## Ga2Pt2Ca3 [Pbcm, orthorhombic]
r²SCAN results
density: 6.90 g/cm³
energy above competing phases: -32 meV/atom
cohesive energy: 4.26 eV/atom
states at Fermi level: 0.37 per eV per atom

## rock-salt SnSe [Fm-3m]
r²SCAN results
density: 6.03 g/cm³
cohesive energy: 3.30 eV/atom
states at Fermi level: 0.013 per eV per atom
lab value: SnSe (Pnma): cohesive energy 619 kJ/mol (heats of formation); SnSe (orthorhombic distorted rock salt, Pnma): density 6.18 g/cm³ (300 K)

## CuMg2Sc [Cmcm, orthorhombic]
r²SCAN results
density: 3.32 g/cm³
energy above competing phases: 36 meV/atom
cohesive energy: 2.94 eV/atom
states at Fermi level: 0.66 per eV per atom

## AlCdBO4 [I-4, tetragonal]
r2SCAN+rVV10 results
density: 4.53 g/cm³
energy above competing phases: 29 meV/atom
cohesive energy: 5.75 eV/atom